{"compound": "Rb4Ta3NbO12", "space_group": "Im-3m", "system": "on the lattice of K4Ta3NbO12", "method": "HSE06", "calculated lowest direct bandgap [eV]": 3.354}